Computed values

With transition-state theory on r²SCAN+rVV10, we obtain for a single Ir adatom on diamond(111) with one H on each top C atom (remark: this method missed its lab check on barriers; it has partly or wholly broken a bond of the surface; the prefactor is assumed, and may be tenfold off) a hopping rate per path in the easiest direction at 25 °C of 5.2e-10 s⁻¹, a hopping rate per path in the easiest direction at 100 °C of 1.8e-05 s⁻¹, a hopping rate per path in the easiest direction at 250 °C of 2.9 s⁻¹ and a hopping rate per path in the easiest direction at 400 °C of 2300 s⁻¹. Calculations on a single Ag adatom on Au(111) under 3% of biaxial tension with transition-state theory on PBEsol with r²SCAN+rVV10's prefactor (remark: not checked against measurements) yield a hopping rate per path in the easiest direction at 25 °C of 2.6e+10 s⁻¹ and a hopping rate per path in the easiest direction at 100 °C of 6.2e+10 s⁻¹. Calculations on an isolated Co adatom on a pseudomorphic Ru monolayer on Pt(111) with transition-state theory on r²SCAN+rVV10 with PBEsol's prefactor (remark: not checked against measurements; the slab's magnetism may be an artefact; the added element's arrangement is assumed; only a scale, as the barrier is under 3 kT) yield a hopping rate per path in the easiest direction at 250 °C of 2.6e+11 s⁻¹ and a hopping rate per path in the easiest direction at 400 °C of 4.8e+11 s⁻¹. With transition-state theory on r²SCAN+rVV10 with PBEsol's prefactor, we obtain for one adsorbed Al atom on a (111)-oriented Rh substrate compressed by 3% along both in-plane directions (remark: not checked against measurements; the slab's magnetism may be an artefact; only a scale, as the barrier is under 3 kT) a hopping rate per path in the easiest direction at 400 °C of 2e+11 s⁻¹. With transition-state theory on r²SCAN+rVV10, we obtain for a single indium adatom on a bare AlN(10-10) surface (remark: this method missed its lab check on barriers; only a scale, as the barrier is under 3 kT) a hopping rate per path in the easiest direction at 250 °C of 1.3e+11 s⁻¹ and a hopping rate per path in the easiest direction at 400 °C of 2.2e+11 s⁻¹. With transition-state theory on RPBE with r²SCAN+rVV10's prefactor, we obtain for one adsorbed Al atom on a (110)-oriented Ta substrate compressed by 1.5% along both in-plane directions (remark: not checked against measurements) a hopping rate per path in the easiest direction at 25 °C of 2.6e+07 s⁻¹, a hopping rate per path in the easiest direction at 100 °C of 3e+08 s⁻¹, a hopping rate per path in the easiest direction at 250 °C of 4.8e+09 s⁻¹ and a hopping rate per path in the easiest direction at 400 °C of 2.3e+10 s⁻¹. With transition-state theory on PBEsol, we obtain for Ru adatom on Mo(2 ML)/Ru(0001), pseudomorphic (remark: not checked against measurements; the search for paths was incomplete; a lower route may have been missed; the adatom is partly embedded, or the surface buckles under it; the added element's arrangement is assumed; the prefactor is assumed, and may be tenfold off) a hopping rate per path in the easiest direction at 25 °C of 4.7e+06 s⁻¹, a hopping rate per path in the easiest direction at 100 °C of 1e+08 s⁻¹, a hopping rate per path in the easiest direction at 250 °C of 3.5e+09 s⁻¹ and a hopping rate per path in the easiest direction at 400 °C of 2.7e+10 s⁻¹. With transition-state theory on RPBE with r²SCAN+rVV10's prefactor, we obtain for an Ag monomer on Nb(110) (remark: the same calculation in r2SCAN+rVV10 missed its lab check on barriers) a hopping rate per path in the easiest direction at 25 °C of 4.1e+08 s⁻¹, a hopping rate per path in the easiest direction at 100 °C of 2e+09 s⁻¹, a hopping rate per path in the easiest direction at 250 °C of 1.2e+10 s⁻¹ and a hopping rate per path in the easiest direction at 400 °C of 3.1e+10 s⁻¹. With transition-state theory on RPBE with r²SCAN+rVV10's prefactor, we obtain for one adsorbed Ni atom on a (111)-oriented Al substrate compressed by 3% along both in-plane directions (remark: not checked against measurements; only a scale, as the barrier is under 3 kT) a hopping rate per path in the easiest direction at 25 °C of 2.8e+11 s⁻¹, a hopping rate per path in the easiest direction at 100 °C of 4.6e+11 s⁻¹, a hopping rate per path in the easiest direction at 250 °C of 7.9e+11 s⁻¹ and a hopping rate per path in the easiest direction at 400 °C of 1.1e+12 s⁻¹. With transition-state theory on r²SCAN+rVV10 with RPBE's prefactor, we obtain for an Os monomer on Ni(111) (remark: this method missed its lab check on barriers; only a scale, as the barrier is under 3 kT) a hopping rate per path in the easiest direction at 100 °C of 1.1e+11 s⁻¹, a hopping rate per path in the easiest direction at 250 °C of 2.5e+11 s⁻¹ and a hopping rate per path in the easiest direction at 400 °C of 3.9e+11 s⁻¹. With transition-state theory on PBEsol with r²SCAN+rVV10's prefactor, we obtain for one adsorbed Mn atom on a (111)-oriented Cu substrate compressed by 3% along both in-plane directions (remark: not checked against measurements; only a scale, as the barrier is under 3 kT) a hopping rate per path in the easiest direction at 25 °C of 6.8e+11 s⁻¹, a hopping rate per path in the easiest direction at 100 °C of 8e+11 s⁻¹, a hopping rate per path in the easiest direction at 250 °C of 9.6e+11 s⁻¹ and a hopping rate per path in the easiest direction at 400 °C of 1.1e+12 s⁻¹. With transition-state theory on rev-vdW-DF2, we obtain for a single sodium adatom on the clean tantalum-terminated (0001) surface of θ-TaN (remark: the same calculation in r2SCAN+rVV10 missed its lab check on barriers; only a scale, as the barrier is under 3 kT) a hopping rate per path in the easiest direction at 25 °C of 6.7e+11 s⁻¹, a hopping rate per path in the easiest direction at 100 °C of 8.2e+11 s⁻¹, a hopping rate per path in the easiest direction at 250 °C of 1e+12 s⁻¹ and a hopping rate per path in the easiest direction at 400 °C of 1.2e+12 s⁻¹.